Calculated properties

Within r2SCAN on r2SCAN+rVV10 geometries, a surface Rh atom (bonded to H and 9 Rh, and to C of the adsorbate; level with the adsorbate-free surface's top heavy atom; one of 2 alike) beside reacted SiMe3(NHSiMe3) (split into C4H13NSi2 (on Rh) and 2 × CH3 (on Rh)) on bare Rh(111) slab (surface coverage 1.01 nm⁻²) (remark: other products may be lower) is found to have a Q_Bader of Rh (ground state) of 0.03 e and a Rh Bader charge (core-hole state, incl. hole charge) of -0.09 e.